DFT-PBE run on defect chalcopyrite In2ZnSe4, (001) in-plane biaxial strain of -2% finished: lowest optical phonon at the zone centre (negative if imaginary) = 64.35 cm⁻¹